Calculated properties

Q: What does DD-RSH-CAM give for the Pt_Nb defect in B-Nb2O5 [C2/c]?
A: The shortest Pt–O bond length, q = +2 is 1.92 Å, the displacement of Pt from the lattice site in charge state +2 is 0.27 Å, the shortest Pt–O bond length, q = 0 is 1.92 Å, the displacement of Pt from the lattice site in charge state 0 is 0.24 Å, the shortest Pt–O bond length, q = -1 is 1.95 Å and the displacement of Pt from the lattice site in charge state -1 is 0.24 Å.